formula, case, method, remark, result
HCHO adsorbed on Ru(0001) precovered with 5.9 CH3 per nm², 1.02 nm² cell, RPBE//rev-vdW-DF2, the same calculation in rev-vdW-DF2 missed its lab check on clean surfaces, binding energy to the surface (negative if bound) -0.26 eV; ΔΔE_ads vs. clean surface (positive = weaker binding) 0.33 eV
"N₂O* on CO-precovered Mo(110), 10.7 CO nm⁻²", lateral cell area: 1.12 nm², rev-vdW-DF2, this method missed its lab check on clean surfaces; an adsorbed state may be short-lived, binding energy to the surface (negative if bound) -1.33 eV
SiH(NMe2)3 adsorbed on bare wurtzite ZnO(10-10), "coverage 0.75 per nm², intact", RPBE-D3//r2SCAN+rVV10, "not checked against measurements; partly dissociated, with a bond stretched by over 18%; at best metastable, as a reacted form is lower in r2SCAN+rVV10", ΔE_ads (negative means binding) -2.49 eV
RhH(CO)4 adsorbed on Rh(111) precovered with 7.9 CO per nm², 1.01 nm² cell, RPBE//rev-vdW-DF2, the same calculation in rev-vdW-DF2 missed its lab check on clean surfaces; a bond is so stretched that an adsorbate may be little more than its pieces; a ligand is bound by another atom than usual; a pose with a barely broken bond is lower; an adsorbed state may be short-lived, binding energy to the surface (negative if bound) 0.07 eV
RuCp2 adsorbed on bare β-Si3N4(0001), "molecular adsorption, coverage 0.67 nm⁻²", RPBE-D3//r2SCAN+rVV10, "not checked against measurements; partly dissociated, with a bond stretched by over 18%; the surface is metastable, as it has a lower form", ΔE_ads (negative means binding) -3.06 eV
PF3 adsorbed on Ru/Si-terminated CsCl-type RuSi(110) precovered with 12.3 Si per nm², 0.97 nm² cell, optB88-vdW//rev-vdW-DF2, the same calculation in rev-vdW-DF2 missed its lab check on clean surfaces, binding energy to the surface (negative if bound) -0.49 eV; ΔΔE_ads vs. clean surface (positive = weaker binding) 1.04 eV
PH₃ on fluorinated monoclinic ZrO₂(001) with F_br at 7.5 nm⁻², "molecular adsorption, coverage 0.93 nm⁻²", rev-vdW-DF2//r2SCAN+rVV10, not checked against measurements, ΔE_ads (negative means binding) -0.70 eV
CoCp(CO)2 adsorbed on α-cristobalite SiO2(101) with 4.9 Si-CH3 per nm², "coverage 0.61 per nm², intact", ωB97M-V//r2SCAN+rVV10, not checked against measurements, ΔE_ads (negative means binding) -0.55 eV